1. monoclinic GaAu6Mn (C2/m): DFT-r2SCAN quadrupole coupling size (Ga) 30.2 MHz, highest NQR line (Ga) 16.5 MHz
2. MgMnTeO6 (P-31c): r²SCAN+U quadrupole coupling size (Mn) 4.70 MHz, highest NQR line (Mn) 1.41 MHz, field gradient Vzz (Te) 4.28 ×10²¹ V/m², field gradient's asymmetry (Te) 0.02, field gradient Vzz (O) -10.8 ×10²¹ V/m², field gradient's asymmetry (O) 0.66
3. tetragonal In2MnCsCl5 (I4/mcm): r²SCAN+U+rVV10 quadrupole coupling size (Mn) 14.2 MHz, highest NQR line (Mn) 4.25 MHz, field gradient Vzz (In) -3.11 ×10²¹ V/m², field gradient's asymmetry (In) 0.65, quadrupole coupling size (In) 58.1 MHz, highest NQR line (In) 9.34 MHz
4. LiVCl3 (C2/m): r²SCAN+U quadrupole coupling size (V) 0.967 MHz, highest NQR line (V) 0.207 MHz
5. monoclinic V2InTl3Cl9 (C2/m): r²SCAN+U+rVV10 quadrupole coupling size (V) 4.48 MHz, highest NQR line (V) 0.956 MHz
6. triclinic C13H10BrClN2PdS (P-1): r²SCAN+rVV10 quadrupole coupling size (Br) 244 MHz, highest NQR line (Br) 125 MHz, field gradient Vzz (Cl) 33.7 ×10²¹ V/m², field gradient's asymmetry (Cl) 0.16, quadrupole coupling size (Cl) 66.7 MHz, highest NQR line (Cl) 33.5 MHz
7. orthorhombic PdHf2Si2 (Immm): DFT-r2SCAN quadrupole coupling size (Pd) 88.2 MHz, highest NQR line (Pd) 26.1 MHz, field gradient Vzz (Si) 3.39 ×10²¹ V/m², field gradient's asymmetry (Si) 0.25
8. orthorhombic Ga2Ta4N (Pbam): DFT-r2SCAN quadrupole coupling size (N) 0.219 MHz, highest NQR line (N) 0.218 MHz
9. triclinic Fe2CoCsCl8 (P-1): r²SCAN+U+rVV10 quadrupole coupling size (Co) 84.8 MHz, highest NQR line (Co) 18.1 MHz, field gradient Vzz (Fe) 10.6 ×10²¹ V/m², field gradient's asymmetry (Fe) 0.37
10. tetragonal PdIrTi2 (P4/mmm): DFT-r2SCAN quadrupole coupling size (Pd) 40.6 MHz, highest NQR line (Pd) 12.2 MHz
11. Sc6GaAl (P4/mmm): DFT-r2SCAN quadrupole coupling size (Al) 0.325 MHz, highest NQR line (Al) 0.097 MHz
12. tetragonal Pd2NiCo (P4/mmm): DFT-r2SCAN quadrupole coupling size (Ni) 0.719 MHz, highest NQR line (Ni) 0.359 MHz, field gradient Vzz (Pd) 2.00 ×10²¹ V/m², field gradient's asymmetry (Pd) 0.00, quadrupole coupling size (Pd) 31.9 MHz, highest NQR line (Pd) 9.56 MHz